| Formula | Space group | Case | Method | Remark | Result |
|---|---|---|---|---|---|
| amorphous Sb10Te83Se7 | - | - | r2SCAN | - | static dielectric constant ε0 35.319 |
| P3₁21 BiPO₄(0001) with a Fm3̄m CaF₂(111) overlayer | - | - | r2SCAN+rVV10 with HSE06 band edges | this method missed its lab check | CBM of CaF₂ relative to BiPO₄ 2.29 eV |
| Y₂ZrS₅ | #62 | - | r2SCAN | - | effective mass of the hole polaron 0.78 m_e |
| wurtzite gallium mononitride | #186 | interstitial Fe (Feᵢ), optimal growth conditions for forming the defect | r2SCAN with HSE06 band edges | - | E_f(q = +3, EF = E_VBM) 1.23 eV |